DFT results

C13H8Br3NO [P-1]; r2SCAN+rVV10; magnitude of the N quadrupole coupling constant: 3.81 MHz; highest NQR transition frequency for N: 2.86 MHz
Ga2BiP [I-42d]; r2SCAN+rVV10; E(VB) − E(VB−1): 0.09 eV
zinc indium selenide (ZnIn2Se4) [P-42m]; r2SCAN+rVV10; rigidity modulus: 21.6 GPa; Young modulus: 55.4 GPa; Poisson ratio: 0.28; theoretical density: 5.40 g/cm³; bulk modulus (K): 42.7 GPa; universal elastic anisotropy index: 1.1 [experiment: ZnIn2Se4 (defect chalcopyrite, I-4): density 5.44 g/cm³]
Na2GeIr2S6 [C2/m]; r2SCAN meta-GGA; electron density-of-states effective mass: 2.6 mₑ; CB effective density of states at room temperature: 1.1e+20 cm⁻³; spacing of the two lowest CBs: 0.46 eV; effective mass of a hole (m*h): 2.5 mₑ; mdh*: 4.6 mₑ; 300 K effective density of valence-band states NV: 2.5e+20 cm⁻³
ScPt9Sn2 [P4/mmm]; r2SCAN meta-GGA; rigidity modulus: 75.3 GPa; Young modulus: 203 GPa; Poisson ratio: 0.35; theoretical density: 17.5 g/cm³; bulk modulus (K): 220 GPa; universal elastic anisotropy index: 0.20
Al2SiSe [I-42d]; r2SCAN meta-GGA; B0: 66 GPa
SrMgCo(PO4)2 [P-1]; r2SCAN+U; computed lowest direct bandgap: 3.67 eV
Y2CuSi [P2_1/m]; r2SCAN meta-GGA; Bader partial charge averaged over Y sites: 1.54 e; Bader partial charge averaged over Cu sites: -1.28 e; Bader partial charge averaged over Si sites: -1.80 e